Simulation summary

the gas-phase reaction Ni(dmamp)2 → Ni(dmamp) + dmamp (dmamp: 1-dimethylamino-2-methyl-2-propoxo) was studied in PBE0-D3(BJ) (remark: a ground state's spin is unsure), where its d(Ni-O) to the leaving ligand in the reactant equals 1.832 Å, its d(Ni-N) to the leaving ligand in the reactant equals 1.949 Å, its sum of Wiberg-Mayer bond orders to the leaving ligand equals 0.81, its net Bader charge on the leaving group in the reactant equals -0.50 e and its electronic dissociation energy to frozen fragments equals 485 kJ/mol.